Calculated properties

crystal & symmetry & case & method & remark & result \\
\hline
orthorhombic dicalcium silicide & - & Na_{Ca} defect, multiplicity 4, Wyckoff letter c, fractional position 0.02, 0.25, 0.18 & r2SCAN with HSE06 band edges & - & acceptor ionization energy (0/-1) 0.01 eV; trap depth Ec − Et (0/-1) 0.70 eV \\
CaMo2O4 & Fd-3m & - & r2SCAN+U & - & total magnetic moment per atom 0.0 Bohr magnetons per atom \\
V2SiO5 & Fddd & (001)-oriented surface, a half-occupied layer of V termination above 2 O, from the bulk band edges & HSE06 & - & E_vac − E_VBM 6.2 eV \\
La2NiPt0.25Mn0.75O6 & P21/c & random alloy & r2SCAN+U & - & mixing enthalpy 3.8 meV atom⁻¹; mixing enthalpy interaction parameter 0.203 eV per shared site; net spin magnetization 0.42 Bohr magnetons per atom; theoretical density 7.30 g/cc; (V − V_Vegard)/V_Vegard 0.1 % \\
Ba2CoAuN & P4/mmm & (001)-oriented surface, a half-occupied layer of CoAu termination above Ba2N & r²SCAN & - & vertical relaxation of surface cobalt (negative towards the centre of the slab) -0.09 Å; vertical relaxation of surface gold (negative towards the centre of the slab) 0.17 Å \\
KMo2O2Cl7 & C2/c & (010)-oriented surface, KCl3 termination above 2 Cl and O2Cl2, from the bulk band edges & HSE06 & - & E_vac − E_CBM 4.4 eV \\
Ba2AuGa & R3m & - & r2SCAN+rVV10 & - & computed monolayer energy gap 0.00 eV \\
Ag2HgGeSeS3 & Cm & - & r²SCAN & - & volume 24 Å^3/atom \\
zinc-blende CdTe & F-43m & Cd on Te's site & r2SCAN+rVV10 with HSE06 band edges & further charges may be stable & trap level Et − Ev (+2/0) 0.87 eV; trap depth Ec − Et (+2/0) 0.71 eV \\
C2A & Ima2 & Li_{Ca} defect & r2SCAN with HSE06 band edges & further charges may be stable & number of unpaired electrons (q = 0) 1; number of unpaired electrons (q = -1) 0.00 \\
strontium magnesium tetrafluoride & Cmc21 & O_{F} defect, position 4a, x/a = 0, y/b = 0.08, z/c = 0.57 & r2SCAN with HSE06 band edges & further charges may be stable & number of unpaired electrons (q = +2) 1; number of unpaired electrons (q = +1) 0.00; number of unpaired electrons (q = 0) 1; number of unpaired electrons (q = -1) 0.00 \\
Cu6Zn3As4S12 & R3 & (10-11) surface, ending in Zn over As (out of AsS), S (out of ZnS) and AsS, from the bulk band edges & HSE06 & - & E_vac − E_VBM 5.0 eV \\
kesterite Ag2ZnGeS4 & I-4 & V_{Ge} defect, growth conditions most conducive to defect formation & r2SCAN with HSE06 band edges & further charges may be stable & formation energy at the VBM for charge state -4 10.05 eV \\
wurtzite gallium mononitride & P63mc & O_{N}-F_{i} pair & r²SCAN & O_N–F_i(+2) can rearrange into a lower defect; F_i can rearrange into a lower defect & pairing energy for (O_{N}–F_{i}) (q = +2) from O_{N} (q = +1) + F_{i} (q = +1) (positive means attraction) -0.25 eV \\
GeIrSe & P21 & V_{Se} defect, position 2a, x/a = 0.15, y/b = 0.75, z/c = 0.62 & HSE06 & further charges may be stable & acceptor ionization energy (0/-1) 0.92 eV; trap depth Ec − Et (0/-1) 0.44 eV \\
ZnP2S6 & C2/c & V_{S} defect, 8f position, fractional coordinates 0.13, 0.29, 0.1, synthesis conditions most favouring the defect & r2SCAN with HSE06 band edges & further charges may be stable & formation energy with the Fermi level at midgap 1.27 eV \\
monoclinic gallia & - & Cl_{O}-Hf_{Ga} pair & HSE06 & - & M_tot (q = +2) 0 μ_B \\
LiTiF5 & C2/c & Nb_{Ti} defect & r2SCAN with HSE06 band edges & further charges may be stable & number of unpaired electrons (q = +1) 0.00; number of unpaired electrons (q = 0) 1 \\
C4H4BrCsN2O3 & P21/c & (001)-oriented surface, H termination above O, from the bulk band edges & HSE06 & - & E_vac − E_CBM 1.9 eV \\
LaBiO4 & C2/c & Sn_{Bi} defect, in equilibrium with the competing phases the host would decompose into & r2SCAN with HSE06 band edges & further charges may be stable & formation energy with the Fermi level at midgap 1.57 eV \\
BaMg4Zn & Pmma & (001)-oriented surface, Ba termination above 2 Mg & r²SCAN & - & vertical relaxation of surface barium (negative towards the centre of the slab) -0.04 Å \\
scandium digermanide & Cmcm & (001)-oriented surface, ScGe2 termination above ScGe2 & r²SCAN & - & vertical relaxation of surface scandium (negative towards the centre of the slab) 0.03 Å \\
Cu2HgSiS4 & Pmn21 & - & r²SCAN & - & minimum Si–S interatomic distance 2.14 Å; minimum Cu–S interatomic distance 2.29 Å; minimum Hg–S interatomic distance 2.54 Å \\
wurtz-stannite Cu2HgSiSe4 & - & V_{Si} defect & r2SCAN with HSE06 band edges & further charges may be stable & zero-phonon energy for electron capture at a centre of charge +2 0.53 eV; Franck–Condon shift for electron capture at charge +2 0.31 eV; avg. phonon energy (e⁻ capture at q = +2) 16 meV; lower bound on the Huang–Rhys factor S for electron capture in charge state +2 19.0; classical activation energy for non-radiative electron capture by a centre of charge +2 0.04 eV \\